First-principles data

## PdCo3 intermetallic in P4/mmm
PET-OMat-S (machine-learned potential) results
formation energy: 0.0 eV/atom

## TiVCu3Cd3 intermetallic in P4mm
DFT-PBEsol results
formation energy: 0.2 eV/atom